Calculated properties

Within transition-state theory on RPBE with PBEsol's prefactor, a single Cu atom adsorbed at the B step edge (triangular microfacet) of Ru(0001) (remark: the same calculation in r2SCAN+rVV10 missed its lab check on barriers) is found to have a k_hop,down per path (T = 25 °C) of 20000 s⁻¹, a k_hop,down per path (T = 100 °C) of 790000 s⁻¹, a k_hop,down per path (T = 250 °C) of 5.3e+07 s⁻¹ and a k_hop,down per path (T = 400 °C) of 5.5e+08 s⁻¹.
Within hybrid DFT (HSE06), H_i in a-In-Ga-Zn-O (In:Ga:Zn = 2:1:2) (realization no. 7 of the 161-atom cell, electron chemical potential at the CBM, atomic reference ½H2) (remark: a learned potential made the glass; not checked against measurements) is found to have a formation energy at the most stable site in charge state +1 of -1.37 eV and a ΔEf(q = -1) at the lowest-energy site, with q = -1 limited to the hydride of 0.79 eV.
Within r2SCAN+rVV10, SiMe3(NEt2) adsorbed on Si0.5Ge0.5(100)-(2×1), with one H on each dimer atom (associative (non-dissociative) adsorption at 0.82 nm⁻²) (remark: one random arrangement of the alloy) is found to have a smallest interatomic distance between non-bonded adsorbate N and surface H atoms of 2.42 Å.
The O–Sn complex (O_i–Sn_Si) in low quartz (SiO2) (charge +2, spin 1, about C1 symmetry, nucleus: O with 1 Si at 1.62 Å and 1 Sn at 1.94 Å, 2.61 Å from the atom with the most spin) was studied in hybrid DFT (HSE06), where its ¹⁷O A-tensor eigenvalue of smallest magnitude equals -0.41 MHz, its intermediate-magnitude principal value of the ¹⁷O hyperfine tensor equals -0.50 MHz, its principal component of A(¹⁷O) with the largest absolute value equals -7.25 MHz and its core contribution to the ¹⁷O Fermi contact term equals 1.59 MHz.
Within r2SCAN+rVV10, one CO molecule in amorphous SiN:H containing 20 at.% hydrogen (modeled as Si44N62H26) (site of lowest insertion energy in one supercell, nearest atom of the unperturbed glass 2.11 Å from its center, tightest contact C–H 2.05 Å, thermal motion neglected) (remark: the glass is a bond-switching model; for the intact gas, which may also react with the glass) is found to have a highest harmonic frequency from the guest-only partial Hessian of 2120 cm⁻¹, a 2nd highest harmonic vibrational wavenumber of the guest in the rigid glass of 240 cm⁻¹, a 3rd highest harmonic vibrational wavenumber of the guest in the rigid glass of 220 cm⁻¹, an ω_harm of the guest (4th highest mode, fixed host) of 190 cm⁻¹, an ω_harm of the guest (5th highest mode, fixed host) of 150 cm⁻¹ and an ω_harm of the guest (6th highest mode, fixed host) of 90 cm⁻¹.
Within DFT (PBEsol), Sb on Zn's site in ZnInGaO4 (R3m) (ordered model, charge +3) (remark: its small supercell probably lowers the symmetry) is found to have a smallest eigenvalue of the on-site force-constant matrix of Sb of 31.6 eV/Å², a Sb self-force constant in the principal direction of intermediate stiffness of 37.8 eV/Å² and a Sb self-force constant along the stiffest principal axis of 38.0 eV/Å².
Within rev-vdW-DF2, an adlayer of atomic N on Si/Ti-terminated C54-TiSi2(131) (axes a < b < c) (1.11 nm² cell) (remark: the surface itself rearranges; lies above a mixture of thinner and denser layers in rev-vdW-DF2) is found to have a work function at an adsorbate density of 12.7 nm⁻² of 5.03 eV, a mean Bader charge per adsorbate at 12.7 per nm² of -2.06 e, a work function at an adsorbate density of 14.5 nm⁻² of 5.19 eV and a mean Bader charge per adsorbate at 14.5 per nm² of -2.04 e.
Within PBE0-D3(BJ)//ωB97X-D3(BJ), the fragmentation of gaseous PH2(OH) into PH2 and OH⁻ upon electron capture (remark: not checked against measurements) is found to have a thermochemical threshold Eth(0 K) of 2.07 eV.
gaseous GaMe2(SiCl3) (name: dimethyl(trichlorosilyl)gallium) was studied in B2GP-PLYP-D3(BJ)//ωB97X-D3(BJ) (remark: not checked against measurements), where its ionisation energy (vertical) equals 9.30 eV, its ionization energy (adiabatic) equals 8.42 eV, its electron affinity at the fixed neutral geometry equals 0.43 eV, its EA_ad equals 1.02 eV and its negative-ion vertical detachment energy equals 1.85 eV.
Cl substituting for W at the (112)[1-10] symmetric tilt grain boundary in C11b WSi2 (one solute atom per 0.82 nm²) was studied in DFT (PBEsol) (remark: not checked against measurements; the solute relaxes over 1 Å off that site), where its E_seg,min (from a substitutional site in bulk WSi2, negative if bound) equals -1.77 eV.
the gas-phase reaction Sb(iPr)3 → SbH(iPr)2 + propene was studied in CCSD(T)//PBE0-D3(BJ) (remark: not checked against measurements), where its reaction enthalpy change, ΔH_rxn (298 K) equals 93.4 kJ/mol.
Within RPBE, an ordered substitutional alloy with Mg occupying 1/16 of the Si sites in Si (Fd-3m, no. 227) (neutral Si15Mg supercell, space group F-43m, (111)[11-2] shear, all other stress components relaxed) is found to have a shear stress (true) at 21% applied shear strain of 4.61 GPa, a shear stress (true) at 24.5% applied shear strain of 4.96 GPa, a shear stress (true) at 26.2% applied shear strain of 5.06 GPa, a shear stress (true) at 28% applied shear strain of 5.05 GPa and a shear stress (true) at 31.5% applied shear strain of 4.84 GPa.
Within RPBE//r2SCAN+rVV10, the reaction F* + BF2* → BF3 (ligand's removal by a reducing agent's fragment; following BF3 → BF2* + F*; the grafted B is bonded to two Mo of the surface) on bare Mo(110) (1.12 nm² cell) (remark: not checked against measurements) is found to have an E_rxn to fully separated products of -0.10 eV, a reaction energy to the adsorbed products, before desorption of -0.02 eV and a ΔE_des of the gaseous product of -0.08 eV.
Within B2GP-PLYP-D3(BJ)//ωB97X-D3(BJ), the gas-phase ion-pair formation e⁻ + ReO2Me → ReO2⁻ + CH3⁺ + e⁻ (remark: not checked against measurements) is found to have a thermochemical threshold Eth(0 K) of 10.86 eV.
Si on Hf's site next to interstitial O in monoclinic HfO2 (P21/c) (in its lowest form at each charge) was studied in hybrid DFT (HSE06) (remark: the supercell may bias an open shell's anisotropy; not checked against measurements), where its thermodynamic transition level ε(+1/0) relative to the valence band maximum at a hydrostatic volumetric strain of -1.5% equals 1.253 eV, its thermodynamic transition level ε(+1/0) relative to the valence band maximum at a hydrostatic volumetric strain of +1.5% equals 1.063 eV, its Fermi level above EV at which the stable charge state changes between +1 and 0, with -2% biaxial strain in the (001) plane equals 1.349 eV, its Fermi level above EV at which the stable charge state changes between +1 and 0, with +2% biaxial strain in the (001) plane equals 0.906 eV, its CTL (+1/0) referenced to the valence band edge at -1% strain, uniaxial loading along [100] equals 1.189 eV and its CTL (+1/0) referenced to the valence band edge at +1% strain, uniaxial loading along [100] equals 1.105 eV.
Within ωB97M-V//ωB97X-D3(BJ), the gas-phase dissociation Sn(allyl)⁺ → Sn⁺ + allyl (remark: not checked against measurements) is found to have an energy of dissociation at 0 K of 2.70 eV.
V_O near the a-Al2O3/a-SiO2 interface (within a-SiO2, 5.9 Å beyond interface 2, first shell of 2 Si) was studied in DFT (r2SCAN) (remark: one site in one model; shallow levels aren't counted), where its preferred charge state for a Fermi level at the valence band top of amorphous Al2O3 equals 2 e and its defect charge state with the Fermi level at the conduction band edge of amorphous Al2O3 equals 0.00 e.
A Ga atom (bonded to 4 O; 3.04 Å from the defect) at an O vacancy holding one H (charge -1; as H on metal; the missing O was bonded to 2 Ga and 1 Zn; nearest metals Ga at 1.3 Å, Ga at 2.0 Å, Zn at 2.1 Å, Ga at 3.1 Å and Ga at 3.3 Å) in a-GaZnO (Ga:Zn = 2:1) was studied in DFT (r2SCAN) (remark: such values missed their lab check; a learned potential made the glass; metals trap two of the electrons, and in HSE06 such forms are almost never as stable as charge +1), where its ⁷¹Ga C_Q equals -14.3 MHz and its electric field gradient asymmetry parameter equals 0.54.
B2 MgAu (Pm-3m, no. 221) was studied in DFT (PBEsol) (remark: not checked against measurements), where its combined area of the spin-up and spin-down Fermi surfaces equals 35.2 Å⁻², its average carrier speed at the Fermi level equals 13.9 ×10⁵ m/s and its density of states at the Fermi level equals 0.277 states/(eV atom).
Within r2SCAN-D4/SMD//B3LYP-D4, the aqueous cleavage of the Si-O bond of Si(OH)-O at a corner of the cube Si8O12, whose other corners bear H (a cluster model of SiO2) by water (3 further explicit waters, in pure water, an alternative to the lowest path found, associative path) (remark: this method missed its lab check) is found to have a largest free energy barrier at 25 °C measured from the reactants or any preceding minimum of 91.4 kJ/mol.
Within HSE06 (partly with r2SCAN force constants) + T-matrix and Boltzmann transport, a Ti atom occupying a C lattice site in 4H-SiC (P63mc, no. 186) (4H phase, off-center Ti_C(h) in the +2 charge state, akin to a vacancy-interstitial complex, without electron-phonon scattering, orientationally averaged) (remark: the same calculation in r2SCAN missed its lab check on dopants that give free carriers; the defect's scattering is probably a little low; from a small supercell, whose images affect the defect strongly) is found to have a defect concentration giving ΔκL/κL,0 = −10% at 300 K of 2.1e+18 cm⁻³ and a defect concentration giving ΔκL/κL,0 = −50% at 300 K of 3.6e+19 cm⁻³.
gaseous MoO2Cl(NEt2) (name: chloro(diethylamido)dioxomolybdenum) was studied in binary-encounter-Bethe (BEB) theory on Hartree-Fock orbitals with an ωB97M-V threshold (remark: not checked against measurements; Hartree-Fock's electronic state may differ from DFT's), where its peak electron-impact total ionization cross section (TICS) equals 20.7 Å² and its electron energy at the peak of the ionisation cross section equals 84 eV.
Within r2SCAN+rVV10, the reaction O-H* + B2H6 → O-B2H5* + H2 on amorphous Al2O3 with 7.2 OH per nm² (1.11 nm² cell) (remark: one patch of a glass that a learned potential made; other bonds change too; the slab has a lower form) is found to have a QTAIM charge of the reacting B atom at the transition state of 2.09 e.
Within ωB97M(2)//PBE0-D3(BJ), the gas-phase reaction MoCpH(CO)3 → MoCp(CO)3 + H (remark: not checked against measurements) is found to have a BDE at 298 K of 286.8 kJ/mol.